Computed values

near-interface Si dangling bond backed by three C, Al₂O₃ on 4H-SiC(0001), 0.8 Å into the 4H-SiC from interface 1, the Si face, (0001), of 4H-SiC against Al2O3, total charge 0, reaction: Si-H → bare Si + H in a nearby bond; RPBE (remark: one path at one site in one model; the bonds that change differ from those named; the same calculation in HSE06 missed its lab check); forward reaction barrier: 4.05 eV; E_a,rev: 0.42 eV; reaction energy (negative = exothermic): 3.63 eV
the reaction Al(N(CH3)2)3* → Al(N(CH3)2)2* + N(CH3)2* on Al/Co-terminated CoAl(110); optB88-vdW//rev-vdW-DF2 (remark: this method puts whole depositions too far uphill); Δ_rE for separately adsorbed species: 0.05 eV